Calculated properties

Formula, Symmetry, Case, Method, Remark, Result
rhombohedral La4O9Sr3, R32, -, MN12-L, -, calculated bandgap 2.83 eV
tetragonal Fe2Ti3Zn, P4/mmm, at p = 7.5 GPa, HSE, -, calculated bandgap 0.00 eV
tetragonal InNbTiZn, P4mm, in the unit cell of HfTiZnIn, r²SCAN, -, intrinsic resistivity at 300 K 29.3 micro-ohm cm
InAu2AsSe4, P1, -, GGA-PBEsol, doubtful, direction-averaged optical dielectric constant 12.02; polarization-averaged long-wavelength refractive index 3.467
rhombohedral As2ScY, R-3m, -, r²SCAN, -, formation energy per atom -1.71 eV atom⁻¹
tetragonal CuPdZn2, P4/mmm, -, PET-OMAD-S (machine-learned potential), doubtful: it relaxed to a cell whose proportions differ from the given one's by over 8%, Hill shear modulus 29.28 GPa; Hill-averaged Young's modulus 81.98 GPa; C11 156.7 GPa; C12 126.9 GPa; C13 136.6 GPa; C33 134.9 GPa
TiAg2In, F-43m, -, r²SCAN, -, formation energy per atom 0.02 eV atom⁻¹
rhombohedral Mg4O3S5, R3, -, BLYP, -, mean atomic volume 15.8 Å3/atom
alpha-tantalum hemicarbide, -, -, PET-MAD-S 1.6 (machine-learned potential), -, minimum optical phonon frequency ω_min at the Γ point (imaginary modes negative) 108.4 cm⁻¹
orthorhombic Ru3Sc2Si3Ti, Amm2, -, r²SCAN, -, unit cell dimension a 3.381 angstrom; lattice constant b 11.68 angstrom; c lattice constant 6.794 angstrom; ρ 6.501 g cm⁻³; average nearest-neighbor distance 2.514 angstrom
HgCdSn2Sb4, I-4, -, GGA-PBEsol, -, minimum optical phonon frequency ω_min at the Γ point (imaginary modes negative) 24.76 cm⁻¹
rhombohedral ClFILa, R3m, -, DFT-LDA, doubtful: it includes the strain energy of another functional's geometry, formation energy per atom -3.00 eV atom⁻¹
orthorhombic Au2Cs3I, Immm, -, DFT-LDA, -, average electron effective mass 0.44 mₑ
monoclinic AgF8La2, C2/m, -, GGA-PBEsol, -, minimum optical phonon frequency ω_min at the Γ point (imaginary modes negative) 47.13 cm⁻¹
monoclinic Co2Ir2Ni, Cm, -, DFT-LDA, -, DOS within ~0.4 eV of EF 1.558 states/eV per atom; electron spin polarization in an energy window around EF -12.60 %; maximum site-projected spin moment 1.004 μ_B
trigonal Sb2Se6Sn3, P-31m, -, r2SCAN-L, -, DOS within ~0.4 eV of EF 0.141 states/eV per atom
Cs5AuO2Se, P4/mmm, -, optB88-vdW, without LO-TO splitting, highest Γ-point phonon frequency 553 cm⁻¹
monoclinic Br2CdCl2K2, C2/m, -, GGA-PBEsol, -, static dielectric constant ε0 7.8
orthorhombic Ga3NP2, Imm2, (001)-plane biaxial strain: -0.8%, HSE, -, calculated smallest direct gap 1.222 eV
cubic Lu2Se4Sr, Fd-3m, -, PBEsol+D3(BJ), -, calculated smallest direct gap 2.272 eV
Na2AgCl3, Immm, -, PET-OMat-S+D3(BJ) (machine-learned potential), -, Hill shear modulus 13.77 GPa; Hill-averaged Young's modulus 36.38 GPa; polycrystalline Poisson's ratio ν (Hill average) 0.321; polycrystalline longitudinal elastic wave velocity vl 3.941 km s⁻¹; polycrystalline transverse sound velocity 2.022 km s⁻¹; ΘD (elastic) 242.9 K
tetragonal As2CuO2Y2Zn, P-4m2, (110)-plane biaxial strain: +1.6%, MACE-MPA-0 (machine-learned potential), -, mean atomic volume 17.0 Å3/atom
rhombohedral AlBPSb, R3m, -, PET-MAD-S 1.6 (machine-learned potential), without LO-TO splitting, highest Γ-point phonon frequency 660 cm⁻¹
rhombohedral SSiTe, R-3m, -, PBEsol+SOC, -, DOS within ~0.2 eV of EF 0.345 states/eV per atom
trigonal BaSn2Te3, P-3m1, -, DSH, -, calculated bandgap 1.08 eV
Pt3Cd, P-6m2, -, GGA-PBEsol, without LO-TO splitting, highest Γ-point phonon frequency 193 cm⁻¹
CdZn2SeTeS, Cm, -, GGA-PBEsol, -, formation energy per atom -0.55 eV atom⁻¹
monoclinic GaInSTe2, Cm, -, HSE06+D3(BJ), -, mean atomic volume 27.2 Å3/atom
triclinic Al2HgSeTe3, P1, -, PET-OMat-S (machine-learned potential), without LO-TO splitting, highest Γ-point phonon frequency 336 cm⁻¹
cubic TaZn4Zr, F-43m, -, r2SCAN+rVV10, -, formation energy per atom -0.22 eV atom⁻¹
hexagonal ordered Zr3Ga0.5Al0.5, P-6m2, -, GGA-PBEsol, -, DOS within ~0.2 eV of EF 0.840 states/eV per atom; Hill shear modulus 44.93 GPa; Hill-averaged Young's modulus 118.2 GPa; C11 161.2 GPa; C12 93.14 GPa; C13 66.49 GPa
orthorhombic ordered Na0.25Li1.75O, Imm2, -, AFQMC, -, cohesive energy 3.814 eV atom⁻¹